Computed values

We ran a mean-field microkinetic model on RPBE//rev-vdW-DF2 (worse than guessing on published processes) on thermal ALD of Cu on Cu(111) from [Cu(Me-amd)]2, then SiH4 (doses: 10 Pa for 2 s then 100 Pa for 10 s, with 5 s purges, Me-amd: N,N'-dimethylacetamidinate) (remark: this model missed its lab check; the precursor already loosens a ligand as it lands; the model has no sink for the precursor's carbon, so any that stays limits growth; no growth of Cu, with solid Si favoured; that may be false, as this functional puts deposition too far uphill) and found that its net per-cycle Cu growth at 200 °C is 0.00 atoms/nm², its net per-cycle Cu growth at 300 °C is 0.00 atoms/nm² and its net per-cycle Cu growth at 400 °C is 0.12 atoms/nm².